DFT results

crystal	space group	functional	result
GaBP2	P-4m2	PET-OMat-S (machine-learned potential)	bulk modulus 110 GPa
Li₂AlO₂F	#164	PET-OMAD-S (machine-learned potential)	bulk modulus 120 GPa
AlB₂N₂P	#119	mBJ	electron effective mass 0.41 m_e
GaAl2N2P	Cm	LDA	density of states within about 0.4 eV of the Fermi level 0.091 states/eV per atom